DFT (r2SCAN) gives monoclinic CsUO<sub>3</sub>Cl (space group C2/m) a formation energy from the elements of -2.82 eV/atom.

DFT (r2SCAN) gives Hf2SeS (space group P-6m2) an ω<sub>p</sub>,min over all directions of 0.94 eV, a highest Drude plasma frequency along any direction of 1.17 eV, a square root of the Fermi-surface average of v_F² of 3.41 10⁵ m/s, a ρ<sub>0λ</sub> of 196.0 10⁻¹⁶ Ω m², a resistivity × electron MFP, best axis of 178.6 10⁻¹⁶ Ω m² and a resistivity–mean free path product along the least favorable axis of 206.1 10⁻¹⁶ Ω m².

DFT (r2SCAN) gives orthorhombic Zn<sub>2</sub>BeSe<sub>3</sub> (space group Imm2) an electron effective mass m* of 0.18 mₑ.

scattering in proportion to the density of states in r²SCAN with spin-orbit coupling predicts that orthorhombic TiSe<sub>3</sub> (space group Cmcm) (temperature: 600, doping: 21) has a Seebeck coefficient at 600 K and an electron concentration of 10²¹ cm⁻³ with a scattering rate proportional to the density of states of -78 μV/K and a p-type Seebeck coefficient S (p = 10²¹ cm⁻³, T = 600 K, τ⁻¹ ∝ DOS) of 57 μV/K.

DFT (r2SCAN) gives antifluorite K2O (space group Fm-3m) a largest principal effective mass of holes of 5.517 mₑ and a splitting between the top two valence bands at the VBM of 0.00 eV.

DFT (r2SCAN) gives L11 PtAg (space group R-3m) a D<sub>calc</sub> of 15.70 g/cc, a decomposition energy ΔE<sub>d</sub> (compound minus competing phases) of -26 meV/atom, a cohesive energy (E<sub>coh</sub>) of 4.36 eV/atom and a Fermi-level density of states of 0.39 per eV per atom.

DFT (r2SCAN) predicts that orthorhombic RhTeBr (space group Pnma) has a volume per atom of 24.9 Å^3/atom.

r²SCAN+rVV10 gives trigonal Rb<sub>4</sub>BaCaAg<sub>2</sub> (space group P3m1) a net magnetic moment μ of 0.00 μB per atom.

DFT (r2SCAN) gives monoclinic RaBaCu<sub>4</sub>As<sub>4</sub> (space group C2/m) a volume per atom of 21.4 Å^3/atom.

DFT (r2SCAN) gives triclinic CaGe<sub>2</sub>O<sub>5</sub> a net magnetic moment μ of 0.00 μB per atom.

r²SCAN+rVV10 gives AgInSiTe4 (space group Cmcm) a net magnetic moment μ of 0.00 μB per atom.

r²SCAN+rVV10 predicts that orthorhombic Ba<sub>3</sub>Br<sub>5</sub>F (space group Amm2) has a net magnetic moment μ of 0.00 μB per atom.